the aqueous cleavage of the Si-H bond of Si(OH)2F-H by OH⁻, 3 further explicit waters, etchant at 1 mol/L, associative path; B3LYP-D4/C-PCM (remark: this method missed its lab check); Gibbs free energy rise ΔG (25 °C, between the two barrier-defining points of ωB97M-V): 49.7 kJ mol⁻¹
the aqueous cleavage of the Si-O bond of Si(OSiH3)(OH)2-OSiH3 (a cluster model of SiO2) by NH2OH (by its O), 3 further explicit waters, etchant at 1 mol/L, associative path; B3LYP-D4/C-PCM (remark: this method missed its lab check); Gibbs free energy rise ΔG (25 °C, between the two barrier-defining points of ωB97M-V): 92.7 kJ mol⁻¹
Si(OSiH3)3–OSiH3 + H2O (aqueous Si–O cleavage, SiO2 cluster model), associative route in pure H₂O, 3 explicit waters in addition to the reactants; B3LYP-D4/C-PCM (remark: this method missed its lab check); Gibbs free energy rise ΔG (25 °C, between the two barrier-defining points of ωB97M-V): 95.9 kJ mol⁻¹
F⁻-induced V–O bond scission in the V2O5 model cluster VO(OH)2-OVO(OH)2 in water, 1 M etchant, 3 more waters treated explicitly, bond from the metal to the incoming group forms first; B3LYP-D4/C-PCM (remark: this method missed its lab check; the metal has fewer neighbors than in many solids, so may react far more easily than its film; the metal may hold too few waters; ωB97M-V's barriers on metals are below measured ones; forms with a further bridge, which can be much lower, were left out); Gibbs free energy rise ΔG (25 °C, between the two barrier-defining points of ωB97M-V): 48.6 kJ mol⁻¹
aqueous oxidation of the Si-Si bond of SiH2(OH)-SiH2BH3⁻ (a cluster model of boron-doped silicon) by H2O2, microsolvated by 3 additional H2O, c(etchant) = 1 mol/L, oxidation in multiple steps; B3LYP-D4/C-PCM (remark: this method missed its lab check); Gibbs free energy rise ΔG (25 °C, between the two barrier-defining points of ωB97M-V): 110.2 kJ mol⁻¹
the aqueous cleavage of the Si-H bond of SiH(SiH3)2-H (a cluster model of silicon) by HF2⁻, 6 further explicit waters, etchant at 1 mol/L, associative path; B3LYP-D4/C-PCM (remark: this method missed its lab check); Gibbs free energy rise ΔG (25 °C, between the two barrier-defining points of ωB97M-V): 92.3 kJ mol⁻¹
aqueous cleavage of the Si-O bond of SiF3-OSO2OH (a cluster model of SiO2 in sulfuric acid) by HF with H3O⁺, with 3 extra water molecules treated explicitly, 1 mol L⁻¹ preassembled etchant, via an associative pathway; B3LYP-D4/C-PCM (remark: this method missed its lab check); Gibbs free energy rise ΔG (25 °C, between the two barrier-defining points of ωB97M-V): 23.3 kJ mol⁻¹
aqueous cleavage of the Si-B bond of Si(OH)3-BH3⁻ (a cluster model of boron-doped silicon) by HF, direct mechanism with no adduct intermediate, 3 additional explicit waters, etchant concentration 1 mol/L; B3LYP-D4/C-PCM (remark: this method missed its lab check); Gibbs free energy rise ΔG (25 °C, between the two barrier-defining points of ωB97M-V): 64.7 kJ mol⁻¹